Computed values

| Compound | Case | Method | Remark | Initial-state O 1s core-level shift (CLS) from the mean O binding energy in the defect-free film [eV] | Initial-state ΔBE(O 1s) vs. the same atom without the defect [eV] |
|---|---|---|---|---|---|
| amorphous mixed oxide of indium, gallium and zinc in the atomic proportions 1:1:2 | O atom (bonded to 1 In, 1 Ga and 1 Zn; 2.97 Å from the defect) at an O vacancy holding two H (charge 0; as two H on metals; the missing O was bonded to 1 In, 1 Ga and 2 Zn; nearest metals In at 2.1 Å, Zn at 2.1 Å, Zn at 2.1 Å, Ga at 2.5 Å and Zn at 3.4 Å) | r2SCAN | not checked against measurements; a learned potential made the glass; with the core hole its sign may differ | 0.32 | 0.17 |
| amorphous indium-zinc oxide (1:3 In:Zn) | O atom (neighbours Zn at 1.89 Å (which has 3 O), Zn at 1.95 Å (4 O), Zn at 1.97 Å (5 O), In at 2.14 Å (5 O); 2.17 Å from the defect) at an O vacancy (charge 0; the missing O was bonded to 1 In and 3 Zn; nearest metals In at 1.7 Å, Zn at 1.8 Å, Zn at 2.1 Å, Zn at 2.5 Å and In at 3.3 Å) | r2SCAN | not checked against measurements; a learned potential made the glass; it may ionize in a larger cell; with the core hole its sign may differ | 0.12 | 0.71 |
| amorphous In-Ga-Zn oxide (In:Ga:Zn = 1:3:2) | O atom (bonded to 1 In, 2 Ga and 1 Zn; 2.37 Å from the defect) at an O vacancy holding two H (charge 0; as two H on metals; the missing O was bonded to 2 Ga and 2 Zn; nearest metals Zn at 1.9 Å, Ga at 2.0 Å, Ga at 2.1 Å, Zn at 2.4 Å and Zn at 3.4 Å) | r2SCAN | not checked against measurements; a learned potential made the glass; with the core hole its sign may differ | -0.43 | -0.02 |
| amorphous In-Ga-Zn oxide (In:Ga:Zn = 1:4:1) | O atom (bonded to 3 Ga; 2.73 Å from the defect) at an O vacancy (charge +2; the missing O was bonded to 2 Ga and 1 Zn; nearest metals Ga at 1.9 Å, Zn at 2.1 Å, Ga at 2.6 Å, Ga at 3.4 Å and Ga at 3.4 Å) | r2SCAN | not checked against measurements; a learned potential made the glass; includes a lasting rearrangement of the glass; without the cell's charged background, about 0.2 eV higher per unit of positive charge; with the core hole its sign may differ | 0.17 | 0.04 |
| amorphous indium-gallium oxide (1:5 In:Ga) | O atom (bonded to 1 In and 2 Ga; to 1 In and 3 Ga without the defect; 3.50 Å from the defect) at interstitial H (charge -1; as a hydroxyl; nearest metals Ga at 2.4 Å, Ga at 2.6 Å, Ga at 2.7 Å, Ga at 2.7 Å and Ga at 2.8 Å) | r2SCAN | not checked against measurements; a learned potential made the glass; metals trap two of the electrons, and in HSE06 such forms are almost never as stable as charge +1; without the cell's charged background, about 0.2 eV higher per unit of positive charge; with the core hole its sign may differ | -0.33 | -0.60 |
| amorphous mixed oxide of indium, gallium and zinc in the atomic proportions 2:3:1 | O atom (bonded to 2 In and 1 Ga; 3.73 Å from the defect) at an O vacancy (charge 0; the missing O was bonded to 3 In; nearest metals In at 1.8 Å, In at 2.0 Å, In at 2.5 Å, Zn at 3.4 Å and Ga at 3.5 Å) | r2SCAN | not checked against measurements; a learned potential made the glass; with the core hole its sign may differ | -0.33 | -0.05 |
| amorphous mixed oxide of indium, gallium and zinc in the atomic proportions 1:2:1 | O atom (of a hydroxyl; neighbours Ga at 1.87 Å (which has 4 O), Zn at 2.02 Å (4 O); H at 0.970 Å; 0.97 Å from the defect) at interstitial H (charge +1; as a hydroxyl; nearest metals Ga at 2.5 Å, Zn at 2.5 Å, Zn at 2.6 Å, In at 2.8 Å and Ga at 3.0 Å) | r2SCAN | not checked against measurements; a learned potential made the glass; without the cell's charged background, about 0.2 eV higher per unit of positive charge; with the core hole its sign may differ | 0.72 | 1.04 |
| amorphous In-Zn oxide (In:Zn = 2:1) | O atom (bonded to 3 In and 1 Zn; 3.85 Å from the defect) at interstitial H (charge +1; as a hydroxyl; nearest metals In at 2.7 Å, In at 2.8 Å, Zn at 2.8 Å, In at 2.9 Å and In at 3.1 Å) | r2SCAN | not checked against measurements; a learned potential made the glass; without the cell's charged background, about 0.2 eV higher per unit of positive charge; with the core hole its sign may differ | 0.19 | 0.05 |
| amorphous gallium-zinc oxide (2:1 Ga:Zn) | O atom (bonded to 2 Ga and 1 Zn; 2.69 Å from the defect) at interstitial H (charge -1; as H on metal; nearest metals Ga at 1.6 Å, Zn at 1.8 Å, Ga at 3.0 Å, Ga at 3.1 Å and Ga at 3.2 Å) | r2SCAN | not checked against measurements; a learned potential made the glass; usually not the lowest form at this charge; includes a lasting rearrangement of the glass; without the cell's charged background, about 0.2 eV higher per unit of positive charge; with the core hole its sign may differ | 0.02 | 0.22 |
| amorphous mixed oxide of indium, gallium and zinc in the atomic proportions 2:1:3 | O atom (bonded to 3 In and 1 Ga; 2.75 Å from the defect) at interstitial H (charge -1; as a hydroxyl; nearest metals Ga at 2.3 Å, In at 2.7 Å, Zn at 2.7 Å, In at 2.9 Å and In at 3.0 Å) | r2SCAN | not checked against measurements; a learned potential made the glass; the structure isn't a minimum in HSE06; it may ionize in a larger cell; metals trap two of the electrons, and in HSE06 such forms are almost never as stable as charge +1; without the cell's charged background, about 0.2 eV higher per unit of positive charge; with the core hole its sign may differ | 0.22 | 0.07 |
| amorphous In-Ga-Zn oxide (In:Ga:Zn = 1:3:6) | O atom (bonded to 2 Ga and 2 Zn; 3.00 Å from the defect) at an O vacancy holding one H (charge -1; as H on metal; the missing O was bonded to 1 In, 1 Ga and 2 Zn; nearest metals Zn at 1.9 Å, Zn at 2.0 Å, Ga at 2.0 Å, In at 2.2 Å and Zn at 2.8 Å) | r2SCAN | not checked against measurements; a learned potential made the glass; it may ionize in a larger cell; metals trap two of the electrons, and in HSE06 such forms are almost never as stable as charge +1; without the cell's charged background, about 0.2 eV higher per unit of positive charge; with the core hole its sign may differ | 0.42 | -0.06 |
| amorphous gallium-zinc oxide (5:1 Ga:Zn) | O atom (bonded to 3 Ga; 3.64 Å from the defect) at an O vacancy (charge +2; the missing O was bonded to 3 Ga; nearest metals Ga at 1.9 Å, Ga at 2.6 Å, Ga at 2.8 Å, Ga at 3.0 Å and Ga at 3.0 Å) | r2SCAN | not checked against measurements; a learned potential made the glass; includes a lasting rearrangement of the glass; without the cell's charged background, about 0.2 eV higher per unit of positive charge; with the core hole its sign may differ | 0.74 | -0.06 |
| amorphous gallium-zinc oxide (1:5 Ga:Zn) | O atom (bonded to 1 Ga and 3 Zn; 3.83 Å from the defect) at interstitial H (charge -1; as a hydroxyl; nearest metals Ga at 2.4 Å, Zn at 2.4 Å, Zn at 2.8 Å, Zn at 3.0 Å and Zn at 3.1 Å) | r2SCAN | not checked against measurements; a learned potential made the glass; metals trap two of the electrons, and in HSE06 such forms are almost never as stable as charge +1; includes a lasting rearrangement of the glass; without the cell's charged background, about 0.2 eV higher per unit of positive charge; with the core hole its sign may differ | 0.32 | 0.07 |
| amorphous In2O3 | O atom (bonded to 4 In; to 3 In without the defect; 3.06 Å from the defect) at interstitial H (charge -1; as a hydroxyl; nearest metals In at 2.6 Å, In at 2.7 Å, In at 2.7 Å, In at 2.9 Å and In at 2.9 Å) | r2SCAN | not checked against measurements; a learned potential made the glass; metals trap two of the electrons, and in HSE06 such forms are almost never as stable as charge +1; includes a lasting rearrangement of the glass; without the cell's charged background, about 0.2 eV higher per unit of positive charge; with the core hole its sign may differ | 0.05 | -0.37 |
| a-InGaZnO4 model prepared by cooling at 3 K/ps | O atom (bonded to 3 In; to 2 In and 1 Ga without the defect; 3.30 Å from the defect) at interstitial H (charge -1; as H on metal; nearest metals Zn at 1.6 Å, Ga at 1.7 Å, Zn at 3.0 Å, Ga at 3.2 Å and In at 3.3 Å) | r2SCAN | not checked against measurements; a learned potential made the glass; usually not the lowest form at this charge; without the cell's charged background, about 0.2 eV higher per unit of positive charge; with the core hole its sign may differ | -0.37 | 0.02 |
| amorphous indium-gallium oxide (1:1 In:Ga) | O atom (bonded to 1 In and 2 Ga; 3.70 Å from the defect) at interstitial H (charge +1; as a hydroxyl; nearest metals Ga at 2.3 Å, Ga at 2.5 Å, In at 2.7 Å, In at 2.8 Å and Ga at 3.3 Å) | r2SCAN | not checked against measurements; a learned potential made the glass; includes a lasting rearrangement of the glass; without the cell's charged background, about 0.2 eV higher per unit of positive charge; with the core hole its sign may differ | -0.27 | 0.19 |